First-principles data

NaAg3Cl2Br2 in P4mm, neutral Cl vacancy (next to 5 Ag and 1 Na), 32-atom cell by PBE -> mean outward shift of the defect site's first shell of neighbours -0.559 Å, largest shift of a host atom 1.160 Å
trigonal LiAgCl<sub>2</sub> in P3m1, #156, neutral vacant chlorine site (VCl) (next to 3 Ag and 1 Li), 36-atom host supercell by PBE -> mean outward shift of the defect site's first shell of neighbours -0.351 Å, largest shift of a host atom 0.699 Å
Mo4SSe3Te4 in P3m1, neutral Te-on-Se antisite (site 2 of 3), 48-atom cell by r2SCAN+rVV10 -> mean outward shift of the defect site's first shell of neighbours 0.061 Å, largest shift of a host atom 0.068 Å
rhombohedral Li<sub>2</sub>MgMn<sub>3</sub>O<sub>8</sub> in R-3m, #166, neutral vacant lithium site (VLi), 28-atom host supercell by PBEsol -> mean outward shift of the defect site's first shell of neighbours 0.043 Å, largest shift of a host atom 0.060 Å
Al4Sb3P in P-43m, neutral Al vacancy, 32-atom cell by PBEsol -> mean outward shift of the defect site's first shell of neighbours -0.299 Å, largest shift of a host atom 0.388 Å
hexagonal ordered Ge<sub>0.75</sub>Si<sub>0.25</sub> in P-6m2, #187, neutral vacant silicon site (VSi), 32-atom host supercell by r2SCAN -> mean outward shift of the defect site's first shell of neighbours -0.063 Å, largest shift of a host atom 0.295 Å
tetragonal ReNCl<sub>4</sub> in I4, #79, neutral antisite chlorine on the nitrogen sublattice (ClN), 24-atom host supercell by rev-vdW-DF2 -> mean outward shift of the defect site's first shell of neighbours 0.495 Å, largest shift of a host atom 0.588 Å
triclinic In<sub>2</sub>Ga<sub>3</sub>AlAs<sub>6</sub> in P1, #1, neutral antisite arsenic on the indium sublattice (AsIn) (site 2 of 2), 24-atom host supercell by r2SCAN -> mean outward shift of the defect site's first shell of neighbours 0.008 Å, largest shift of a host atom 0.110 Å
cubic ordered Mg<sub>0.25</sub>Zn<sub>0.75</sub>Te in P-43m, #215, neutral antisite zinc on the magnesium sublattice (ZnMg), 32-atom host supercell by PBE -> mean outward shift of the defect site's first shell of neighbours -0.099 Å, largest shift of a host atom 0.099 Å
trigonal Sn<sub>2</sub>GeSeTe<sub>2</sub> in P3m1, #156, neutral antisite tin on the selenium sublattice (SnSe), 24-atom host supercell by r2SCAN -> mean outward shift of the defect site's first shell of neighbours -0.034 Å, largest shift of a host atom 0.130 Å
Hf2ZrTiO8 in I-42m, neutral Hf vacancy, 24-atom cell by PBE -> mean outward shift of the defect site's first shell of neighbours 0.365 Å, largest shift of a host atom 0.838 Å
rhombohedral Ru<sub>3</sub>Cu<sub>3</sub>Al<sub>2</sub> in R-3m, #166, neutral antisite ruthenium on the aluminum sublattice (RuAl), 32-atom host supercell by LDA (remark: doubtful: the result may have an error that comes from the set-up or the analysis) -> mean outward shift of the defect site's first shell of neighbours 0.004 Å
gamma-Si3N4 in Fd-3m, neutral N vacancy, 28-atom cell by r2SCAN -> mean outward shift of the defect site's first shell of neighbours 0.006 Å, largest shift of a host atom 0.058 Å
trigonal ordered Hg<sub>0.25</sub>Zn<sub>0.75</sub>Te in P3m1, #156, neutral antisite mercury on the zinc sublattice (HgZn) (site 1 of 3), 32-atom host supercell by PBE -> mean outward shift of the defect site's first shell of neighbours 0.138 Å, largest shift of a host atom 0.198 Å
monoclinic MgZnW<sub>2</sub>O<sub>8</sub> in P2, #3, neutral vacant tungsten site (VW) (site 2 of 2), 24-atom host supercell by PBE -> mean outward shift of the defect site's first shell of neighbours 0.204 Å, largest shift of a host atom 0.364 Å
CuAu-I ordered In<sub>0.5</sub>Ga<sub>0.5</sub>As, neutral antisite indium on the gallium sublattice (InGa), 32-atom host supercell by PBE -> mean outward shift of the defect site's first shell of neighbours 0.129 Å, largest shift of a host atom 0.129 Å
trigonal Pb<sub>3</sub>GeSi<sub>3</sub>C<sub>5</sub> in P3m1, #156, neutral vacant lead site (VPb) (site 1 of 3), 36-atom host supercell by PBE -> mean outward shift of the defect site's first shell of neighbours 0.039 Å, largest shift of a host atom 0.158 Å
rhombohedral Ag<sub>2</sub>HfWS<sub>6</sub> in R3, #146, neutral antisite hafnium on the silver sublattice (HfAg) (6-fold site), 30-atom host supercell by PBE -> mean outward shift of the defect site's first shell of neighbours -0.091 Å, largest shift of a host atom 0.470 Å
InGa2AlO6 in R3, neutral Al-on-In antisite, 40-atom cell by r2SCAN -> mean outward shift of the defect site's first shell of neighbours -0.170 Å, largest shift of a host atom 0.226 Å
NiCuZn2 in Pmmm, neutral Cu-on-Ni antisite, 32-atom cell by PBEsol -> mean outward shift of the defect site's first shell of neighbours 0.013 Å, largest shift of a host atom 0.027 Å
monoclinic WMo<sub>3</sub>S<sub>5</sub>Se<sub>3</sub> in Cm, #8, neutral vacant sulfur site (VS) (site 2 of 5), 24-atom host supercell by PBE+D3(BJ) -> mean outward shift of the defect site's first shell of neighbours -0.027 Å, largest shift of a host atom 0.048 Å
tetragonal ZrTi<sub>2</sub>Ga<sub>4</sub> in I4/mmm, #139, neutral vacant titanium site (VTi), 28-atom host supercell by r2SCAN -> mean outward shift of the defect site's first shell of neighbours -0.067 Å, largest shift of a host atom 0.078 Å
Mg5Zn2O7 in C2/m, neutral Mg vacancy (site 3 of 3), 42-atom cell by PBE -> mean outward shift of the defect site's first shell of neighbours 0.164 Å, largest shift of a host atom 0.188 Å
monoclinic InGa<sub>5</sub>N<sub>6</sub> in Cm, #8, neutral antisite indium on the gallium sublattice (InGa) (site 5 of 5), 36-atom host supercell by PBEsol -> mean outward shift of the defect site's first shell of neighbours 0.154 Å, largest shift of a host atom 0.173 Å
Na2SeO4 in Fddd, neutral Se-on-Na antisite, 28-atom cell by r2SCAN -> mean outward shift of the defect site's first shell of neighbours 0.174 Å, largest shift of a host atom 0.433 Å
Pu2C3-type La<sub>2</sub>C<sub>3</sub>, neutral vacant lanthanum site (VLa), 40-atom host supercell by PBE -> mean outward shift of the defect site's first shell of neighbours 0.209 Å, largest shift of a host atom 0.365 Å
Cu1 Mg1 O2 in I41/amd, neutral V_Mg, 32-atom cell by LDA -> mean outward shift of the defect site's first shell of neighbours 0.176 Å, largest shift of a host atom 0.420 Å
trigonal GaAl<sub>2</sub>As<sub>3</sub> in P3m1, #156, neutral vacant aluminum site (VAl) (site 1 of 2), in-plane biaxial strain of +1%, (0001) orientation (pseudocubic {111}), 54-atom simulation cell by PBEsol -> mean outward shift of the defect site's first shell of neighbours -0.191 Å, largest shift of a host atom 0.343 Å
hexagonal ThRu<sub>3</sub>B<sub>2</sub> in P6/mmm, #191, neutral antisite ruthenium on the boron sublattice (RuB), 36-atom host supercell by r2SCAN -> mean outward shift of the defect site's first shell of neighbours 0.162 Å, largest shift of a host atom 0.499 Å
SrAu5 in P6/mmm, neutral Sr vacancy, 54-atom cell by r2SCAN -> mean outward shift of the defect site's first shell of neighbours -0.029 Å, largest shift of a host atom 0.189 Å
Al1 As3 B1 In1 in P3m1, neutral As_Al, 24-atom cell by PBE -> mean outward shift of the defect site's first shell of neighbours 0.128 Å, largest shift of a host atom 0.186 Å
RuCuAl4 in P4/mmm, neutral Ru-on-Al antisite, 24-atom cell by PBEsol -> mean outward shift of the defect site's first shell of neighbours -0.163 Å, largest shift of a host atom 0.558 Å